| formula | method | remark | result |
|---|---|---|---|
| In(101) on In2O3(01−12) (corundum type) | r²SCAN+rVV10 | this method failed a lab check: a work of adhesion's change between two substrates | work of separation W_sep 1.24 J m⁻²; adhesion work (no more than twice the surface energy of the metal) 1.03 J m⁻²; equilibrium contact angle 0 ° |
| TiAlN2(001) [P4/mmm] [rock salt (100)]/Li3PO4(101) [Pnma] interface | r²SCAN+rVV10 | this method failed a lab check: work of separation | work of separation W_sep 1.15 J m⁻² |
| PbSe(100) [Fm-3m]/SrS(100) [Fm-3m] interface | r²SCAN+rVV10 | - | work of separation W_sep 0.894 J m⁻²; smallest cross-interface atomic separation 3.06 angstrom; dipole-induced potential shift at the interface 0.930 eV |
| Fm-3m Al(100) on Pm-3m PrMg(100) | r²SCAN+rVV10 | - | work of separation W_sep 2.25 J m⁻²; smallest cross-interface atomic separation 3.22 angstrom; contact potential Vc 1.68 eV |